crystal, symmetry, system, method, remark, result
β-Ga2O3 (C2/m) with Ti on 4.17% of the Ga sites (1.6×10²¹ cm⁻³), -, "periodic array of neutral dopants, site beside 6 O, at the undoped r2SCAN lattice, site symmetry m, no spin-orbit coupling", HSE06 on r2SCAN geometries, not checked against measurements, electron–dopant scattering potential (rms matrix element × cell volume) for states 0.67 Å⁻¹ apart and 1.21 eV from the band edge 50 eV Å³
α-cristobalite SiO2(101) with 4.9 single silanols per nm², -, "C atom (bonded to H and 2 C; one of 4 alike) of intact adsorbed ScCp3, coverage 0.61 per nm²", HSE06 ΔSCF on r2SCAN+rVV10 geometries, "its lab check passed, but had no case like this; partly dissociated, with a bond stretched by over 18%", "C 1s binding energy (referenced to the vacuum level of the adsorbate-free surface, calibrated to one measured line) 288.54 eV"
gas-phase DEA channel Co(CO)2(NO) + e⁻ → Co(CO)(NO)⁻ + CO, -, -, r2SCAN-D4//ωB97X-D3(BJ), not checked against measurements, "Eth (thermochemical, 0 K) 0.35 eV"
ordered Hf0.5Zr0.5O2, "Pc, no. 7", "Al_Zr-V_O associate, polar orthorhombic phase, Hf and Zr in alternate (001) planes, charge +2, spin 1/2, on the O site with 2 Hf and 2 Zr at a mean 2.19 Å, about C1 symmetry, nucleus: Zr with 7 O at 2.04 to 2.51 Å, 2.51 Å from the atom with the most spin", DD-PBE0 on HSE06 geometries, -, CQ(⁹¹Zr) -39.5 MHz; net spin within the atom's Voronoi cell -0.006 electrons
second intermediate in the aqueous cleavage of the Si-Si bond of SiH2(OH)-SiH2BH3⁻ (a cluster model of boron-doped silicon) by OH⁻, -, "3 further explicit waters, etchant at 1 mol/L, associative path; at this point: with the bond broken and a new group on the center", ωB97M-V/SMD//B3LYP-D4, continuum solvation is poor at so high a charge, IAO charge on the central Si atom 1.36 e; IAO partial charge of the leaving silicon atom -0.26 e
amorphous InZnO_x (In/Zn = 5/1), -, "O atom (bonded to 4 In; 3.03 Å from the defect) (the lower in coupling of 2 such) at an O vacancy holding one H (charge +1; as H on metal; the missing O was bonded to 3 In and 1 Zn; nearest metals In at 2.0 Å, Zn at 2.5 Å, In at 2.6 Å, In at 2.8 Å and In at 3.0 Å)", r²SCAN, such values missed their lab check; a learned potential made the glass, ¹⁷O quadrupolar coupling constant C_Q 1.22 MHz; asymmetry ηQ of the quadrupole coupling tensor 0.81
an isolated pair of neutral Cr and Sb atoms, -, "lowest electronic state found, relative to the separate atoms", scalar-relativistic PBE0, not checked against measurements, interaction energy at a separation of 0.7 Å 618.8 eV; interaction energy at a separation of 0.8 Å 384.2 eV; interaction energy at a separation of 0.9 Å 250.9 eV; interaction energy at a separation of 1 Å 166.6 eV; interaction energy at a separation of 1.1 Å 110.7 eV; interaction energy at a separation of 1.2 Å 72.79 eV
gas-phase reaction Ti(OiPr)4 + SiH4 → TiH(OiPr)3 + SiH3(OiPr), -, -, ωB97M(2)//PBE0-D3(BJ), not checked against measurements, "reaction enthalpy change, ΔH_rxn (298 K) 70.4 kJ/mol"
the gas-phase reaction Ti(NHEt)(NMe2)3 → TiH(NMe2)3 + HN=CHMe, -, -, ωB97M(2)//PBE0-D3(BJ), not checked against measurements, "reaction enthalpy change, ΔH_rxn (298 K) 179.8 kJ/mol"
P2Rh2Sr, "I4/mmm, no. 139", r2SCAN-relaxed structure, LAK, -, "(ρ₀λ)_a, constant mean free path 12.3 ×10⁻¹⁶ Ω m²; product of bulk resistivity and electron mean free path for current along c, with constant mean free path 19.3 ×10⁻¹⁶ Ω m²; ρ0λ from the directionally averaged conductivity in the constant-mean-free-path approximation 14.0 ×10⁻¹⁶ Ω m²"
second transition state in the aqueous cleavage of the Si-Si bond of Si(OH)3-SiH3 (a cluster model of silicon) by water, -, "4 further explicit waters, in pure water, associative path; at this point: Si-Si breaks and 2 H transfers", B3LYP-D4/C-PCM, -, Si-Si bond distance (bond to the leaving group) 3.077 Å; absolute value of the imaginary frequency 130 cm⁻¹
4H-CSi, -, "Mn_Si, 4H polytype, charge 0, spin 3/2, on the hexagonal site of Si, about C3v symmetry, nucleus: Mn with 4 C at 1.96 to 2.00 Å, part of the defect and with the most spin", DD-PBE0 on HSE06 geometries, not checked against measurements; may be spin-contaminated, ⁵⁵Mn NQCC (eQV_zz/h) -91.6 MHz
reaction Me-amd* → CH3CNCH3* + CH3N* on Si-terminated MnP-type RhSi(011) (axes b < a < c), -, "Me-amd: N,N'-dimethylacetamidinate", RPBE//rev-vdW-DF2, not checked against measurements, ΔrE for separately adsorbed species 1.15 eV
Si4O5N2/Si(001), -, "Si dangling bond (backed by three Si, a model of the Pb1 centre) with B in place of the Si near the interface, Si side of interface 2, d = 1.1 Å", HSE, one site in one model, "net spin moment, q = 0 0.00 μB; nearest-neighbor distance of the B atom, to Si, charge state 0 2.012 Å; intrinsic atomic orbital (IAO) partial charge of B in charge state 0 -0.52 e"
tetragonal (P42/nmc) ZrO2 with Ba on 3.12% of the cation sites and Ta on 6.25% of the cation sites, -, "stress-free, one quasi-random Zr29Ta2BaO64 cell", GGA-PBEsol, "not checked against measurements; the tetragonal cell is distorted, and is tetragonal only on average", one third of the trace of the optical dielectric tensor 5.58
otherwise H-passivated Si(001)-2×1 surface with non-rebonded SB steps, -, "reaction PH2* + H* → PH* + H2(g) (elimination from an adsorbed fragment; the group's H leaves with the other site's H, and its P atom bonds to that site) at two neighbouring atoms of a step's edge (Si-PH2 and Si-H), cell cross-section 4.73 nm² parallel to the surface", RPBE//r2SCAN+rVV10, not checked against measurements, "reaction energy with products at infinite separation 0.93 eV; reaction energy ΔE before by-product desorption, products adsorbed 0.97 eV; energy of desorption of the gaseous product -0.03 eV"
the second transition state in the aqueous cleavage of the Si-O bond of Si(OSiH3)2F-OSiH3 (a cluster model of SiO2) by H2PO4⁻, -, "3 further explicit waters, etchant at 1 mol/L, associative path; at this point: Si-O breaks and H transfer", ωB97M-V/SMD//B3LYP-D4, -, Si-O Wiberg bond order (bond to the leaving group) 0.40; IAO charge on the central Si atom 1.91 e; IAO partial charge of the leaving oxygen atom -0.90 e
SiH2Cl2 adsorbed on bare AlN(10-10), -, "coverage 1.08 per nm², reacted: split into SiH2Cl (on Al and N) and Cl (on Al), 1 Si-Cl bond opened", ωB97M-V//r2SCAN+rVV10, not checked against measurements; other products may be lower, energy change on reactive adsorption of the gas-phase molecule (negative if exothermic) -4.05 eV
bare C54-TiSi2(001), -, "reaction HfCl4 → HfCl3* + Cl* at a full inhibitor layer of ethanol (bound by EtOH → C2H5O* + H*; 5.1 per nm²), less one molecule per cell,, 1.57 nm² cell", r2SCAN+rVV10, "not checked against measurements; from a constrained structure, not a true saddle; the inhibitors move aside, over an unknown barrier; the slab has a lower form", "ΔETS (vs. separated reactants) -1.08 eV; change in transition-state energy due to the inhibitor (inhibited − uninhibited, most favorable site on each) 2.32 eV"
amorphous TiO2 with 4.1 OH/nm², -, "reaction O-H* + TiCl4 → O-TiCl3* + HCl at a full inhibitor layer of bis(dimethylamino)dimethylsilane (bound by SiMe2(NMe2)2 + H* → SiC4H12N* + C2H7N; 2.0 per nm²), less one molecule per cell,, in-plane cell area 1.46 nm², pressure of the gas 10 Pa", transition-state theory on r2SCAN+rVV10, not checked against measurements; one patch of a glass that a learned potential made; with estimated vibrations, common logarithm of k_des in s⁻¹ for the volatile product at 250 °C 11.1; log10 of the reactive sticking coefficient at 250 °C -0.3
a-Si3N4 surface bearing 4.3 NH2 groups and 4.3 NH groups per nm², -, "reaction N-H* + HfCp(NMe2)3 → N-Hf(C5H5)(NMe2)2* + HNMe2 (HfCp(NMe2)3 = (cyclopentadienyl)tris(dimethylamido)hafnium) at a full inhibitor layer of hexafluoroacetylacetone (enol) (bound by Hhfac + NH2* → C5HO2F6* + NH3; 1.7 per nm²), in-plane cell area 1.16 nm², pressure of the gas 10 Pa", transition-state theory on HSE06-D3(BJ)//r2SCAN+rVV10, not checked against measurements; a spectator ligand has slipped on or left its metal; an unconfirmed saddle; its edge-sharing tetrahedra may be unusually reactive; one patch of a glass that a learned potential made; the separated products may be too high; the slab has a lower form; with estimated vibrations, "log10(r_net / s⁻¹) per site at 150 °C, competing reactions neglected -24.0; log10(r_net / s⁻¹) per site at 250 °C, competing reactions neglected -20.2; log10(r_net / s⁻¹) per site at 350 °C, competing reactions neglected -17.7"
diamond (C), -, "W_C, charge state +1, 1 unpaired electron, free-carrier scattering neglected, defect concentration 1 × 10²⁰ cm⁻³", r2SCAN + T-matrix and Boltzmann transport, "this method missed its lab check on dopants that give free carriers; leaves out scattering by the defect's spin or reorientation; rough, as its electronic state depends on the k-points; the force constants are rough", average phonon-defect scattering rate at 4 THz due to force-constant changes only 3.2 ns⁻¹; average phonon-defect scattering rate at 6 THz due to force-constant changes only 25 ns⁻¹; average phonon-defect scattering rate at 8 THz due to force-constant changes only 170 ns⁻¹; average phonon-defect scattering rate at 12 THz due to force-constant changes only 400 ns⁻¹; average phonon-defect scattering rate at 16 THz due to force-constant changes only 250 ns⁻¹; average phonon-defect scattering rate at 24 THz due to force-constant changes only 130 ns⁻¹
"hydroxylated monoclinic ZrO2(-111), with 4.5 bridging OH per nm²", -, "reaction O-H* + HfCp2Cl2 → O-Hf(C5H5)Cl2* + CpH (HfCp2Cl2 = dichlorobis(cyclopentadienyl)hafnium), 1.33 nm² cell", ωB97M-V//r2SCAN+rVV10, r2SCAN+rVV10 missed its lab check on barriers; a higher saddle may lie on the way; a lower path may exist; includes a rearrangement of the surface; other bonds change too, surface reaction barrier starting from the adsorbed state 1.45 eV
wurtzite GaN, P63mc, "Li on Ga's site next to interstitial H, charge -1, C3v symmetry, local vibrational mode: the highest of 6, mainly a stretch of N-H", r²SCAN, the neighbours' giving way would lower it by roughly 1%, anharmonic fundamental wavenumber without mode coupling 3451 cm⁻¹; ν_anh(0→2) 6796 cm⁻¹; anharmonic fundamental frequency with H replaced by D 2535 cm⁻¹; anharmonic H/D frequency ratio 1.361; (ν_anh − ν_harm)/ν_harm -3.1 %